DFT results

[DFT-HSE06] m-HfO2, nitrogen interstitial defect adjacent to a hydrogen interstitial defect, total magnetic moment 1 μB for q = +1 and 0 μB for q = 0, metastable configuration at q = 0 (remark: one charge is never the lowest (negative U); such barriers missed their lab check, and real ones can be far lower): ΔEb for electron capture, q = +1 (classical, from potential energy curves along the configuration coordinate) = 0.84 eV, Marcus activation energy for electron capture by the defect in charge state +1 = 0.79 eV